Computed values

We ran GGA-PBEsol on trigonal LiMgNaTe2 (#156) and found that its hole mass (harmonic mean over directions) is 0.601 m_e, its shear modulus (Hill average) is 13.01 GPa, its Young's modulus (Hill average) is 33.23 GPa, its elastic constant C11 is 49.21 GPa and its elastic constant C12 is 20.97 GPa.
We ran r²SCAN on tetragonal Ag2AlGaSe4 (#121) and found that its hole mass (harmonic mean over directions) is 0.297 m_e.
We ran GGA-PBEsol on orthorhombic KSe3Tl (#36) (remark: doubtful: the gap is so narrow that the bands may be inverted) and found that its hole mass (harmonic mean over directions) is 0.649 m_e.
When Al8P7As (F-43m) is calculated with r²SCAN, the hole mass (harmonic mean over directions) is 0.346 m_e.
When monoclinic Br5ClGe2Sr (#8) is calculated with GGA-PBEsol, the hole mass (harmonic mean over directions) is 1.567 m_e.
When rhombohedral CdS3Te2Zn4 (#160) is calculated with PBEsol+U, the hole mass (harmonic mean over directions) is 0.239 m_e.
When monoclinic Cd3GaIn2P3Se3 (#8) is calculated with r²SCAN+SOC, the hole mass (harmonic mean over directions) is 0.188 m_e and the energy of mixing from CdInPSe and CdGaPSe in the R3m structure is -2.781 meV/atom.
When monoclinic Cd2HgS4Zn (#8) is calculated with WC, the hole mass (harmonic mean over directions) is 0.252 m_e.
When tetragonal Br4ClCs2OTa (#107) is calculated with r²SCAN (remark: doubtful), the hole mass (harmonic mean over directions) is 1.144 m_e.
When rhombohedral CdRhScZn3 (#160) is calculated with HSE06, the hole mass (harmonic mean over directions) is 0.137 m_e.
We ran GGA-PBEsol on monoclinic Al2GaN2P (#4) (remark: doubtful) and found that its hole mass (harmonic mean over directions) is 0.506 m_e.
When triclinic F6HHfTl (#1) is calculated with r²SCAN (remark: doubtful), the hole mass (harmonic mean over directions) is 4.541 m_e.
When monoclinic Cs2NaSe2TaTe2 (#5) is calculated with GGA-PBEsol, the hole mass (harmonic mean over directions) is 0.855 m_e, the shear modulus (Hill average) is 5.54 GPa, the Young's modulus (Hill average) is 14.61 GPa, the highest zone-centre vibration of the computed cell is 276.4 cm⁻¹, the energy of mixing from Cs2NaTaSe4 and Cs2NaTaTe4 in the I-42m structure is -1.601 meV/atom and the Poisson's ratio (Hill average) is 0.319.
When tetragonal AsBrCa3Cl2 (#123) is calculated with rVV10, the hole mass (harmonic mean over directions) is 0.380 m_e, the shear modulus (Hill average) is 25.71 GPa, the Young's modulus (Hill average) is 63.40 GPa, the elastic constant C11 is 91.23 GPa and the elastic constant C12 is 11.63 GPa.
We ran mBJ on Pb3GeSn2S2Se4 (Amm2) and found that its hole mass (harmonic mean over directions) is 0.223 m_e.
We ran GGA-PBEsol on orthorhombic SSe2Sr3 (#71) and found that its hole mass (harmonic mean over directions) is 0.435 m_e, its shear modulus (Hill average) is 31.02 GPa, its Young's modulus (Hill average) is 76.61 GPa, its Poisson's ratio (Hill average) is 0.235 and its longitudinal speed of sound in a polycrystal is 4.519 km/s.
We ran r²SCAN+D3(BJ) on monoclinic BiSb3Se6 (#6) and found that its hole mass (harmonic mean over directions) is 0.234 m_e, its highest zone-centre vibration of the computed cell is 205.4 cm⁻¹ and its energy of mixing from Bi2Se3 and Sb2Se3 in the R-3m structure is -0.175 meV/atom.
When MgBe3C8 (Immm) is calculated with r²SCAN+rVV10 (remark: doubtful), the hole mass (harmonic mean over directions) is 1.935 m_e.
We ran GGA-PBEsol on trigonal Ca2GeTe3 (#164) (remark: doubtful) and found that its hole mass (harmonic mean over directions) is 0.761 m_e.
We ran MS-PBEl on Sc2O2Se (P-3m1) and found that its hole mass (harmonic mean over directions) is 0.521 m_e.
When tetragonal Cu2MgSe4Si (#121) is calculated with LDA, the hole mass (harmonic mean over directions) is 0.281 m_e.
When Lu2GaAl2N5 (I-4m2) is calculated with TM, the hole mass (harmonic mean over directions) is 1.262 m_e.
We ran r²SCAN on rhombohedral O9Sc4Sr3 (#146) (remark: doubtful) and found that its hole mass (harmonic mean over directions) is 3.285 m_e.
When tetragonal GeMg2S4 (#121) is calculated with vdW-DF-cx (remark: doubtful), the hole mass (harmonic mean over directions) is 1.646 m_e.
We ran r²SCAN+D4 on rhombohedral Ag3AsK3P (#160) and found that its hole mass (harmonic mean over directions) is 0.561 m_e, its highest zone-centre vibration of the computed cell is 312.7 cm⁻¹ and its energy of mixing from K3Ag3P2 and K3Ag3As2 in the R-3m structure is 0.920 meV/atom.
When Lu2Zr2S7 (Fd-3m) is calculated with GGA-PBEsol (remark: doubtful: the gap is so narrow that the bands may be inverted), the hole mass (harmonic mean over directions) is 0.242 m_e.
We ran r²SCAN+rVV10 on tetragonal NaSTl (#129) (remark: doubtful) and found that its hole mass (harmonic mean over directions) is 1.555 m_e.
When monoclinic BrCl5Ge2Sr (#8) is calculated with LDA (remark: doubtful), the hole mass (harmonic mean over directions) is 1.668 m_e.
We ran GGA-PBEsol on YInSbAsO8 (I-4m2) and found that its hole mass (harmonic mean over directions) is 1.819 m_e, its shear modulus (Hill average) is 51.64 GPa, its Young's modulus (Hill average) is 138.0 GPa, its elastic constant C11 is 229.2 GPa and its elastic constant C12 is 62.67 GPa.
When tetragonal Ba2Cl2MgS2 (#139) is calculated with GGA-PBEsol, the hole mass (harmonic mean over directions) is 0.790 m_e, the shear modulus (Hill average) is 19.17 GPa, the Young's modulus (Hill average) is 49.90 GPa, the elastic constant C11 is 81.88 GPa, the elastic constant C12 is 20.19 GPa and the elastic constant C13 is 24.40 GPa.
We ran rVV10 on orthorhombic ClCuS2 (#20) (remark: doubtful) and found that its hole mass (harmonic mean over directions) is 1.250 m_e.
When monoclinic Be2S2Se3TeZn4 (#5) is calculated with LDA, the hole mass (harmonic mean over directions) is 0.302 m_e.